Pb2SSe (P4mm)
functional: WC
remark: doubtful: it includes the strain energy of another functional's geometry
E_form: -0.53 eV per atom

In4GeO8 (C2/m)
functional: LAK
remark: doubtful: it includes the strain energy of another functional's geometry
E_form: -1.87 eV per atom